We ran PBEsol on tetragonal Al2CrNi (P4/mmm) and found that its formation energy from the elements is -0.30 eV/atom.

We ran r2SCAN on tetragonal Au3CuLa2Sn4 (P-4m2) and found that its formation energy from the elements is -0.63 eV/atom.

We ran HSE06+BSE on monoclinic AgFO2Se (P21/m) and found that its binding energy Eb of the lowest-energy direct exciton is 1.211 eV, its EX (lowest bright state) is 3.405 eV and its refractive index at 589 nm including excitonic effects is 1.887.

We ran HSE06 on orthorhombic Nb5NiPtTi (Pmm2) and found that its V/N is 16.4 Å³/atom.

When orthorhombic AsB2Ga2N3 (Imm2) is calculated with HSE06, the calculated energy band gap is 2.56 eV.

We ran r2SCAN+D3(BJ) on monoclinic AuCl3 (P21/c) (ε_biax = +2% in the (001) plane) and found that its d_max from Au to its first coordination shell is 2.356 Å and its strain perpendicular to the (001) plane is -2.140 %.

We ran r2SCAN on CoAgAu5 (R3m) and found that its formation energy from the elements is 0.06 eV/atom.

When hexagonal GaGeMn6 (P-6m2) is calculated with PBEsol, the speed of sound (shear waves, polycrystal) is 2.174 km s⁻¹ and the Debye temperature derived from elastic moduli is 325.8 K.